Q: What does r2SCAN give for ScMnNi in Imma?
A: The shear modulus is 65 GPa and the E is 164 GPa.

Q: What does r2SCAN+U give for manganese trifluoride in R-3?
A: The shear modulus is 28 GPa and the E is 55 GPa.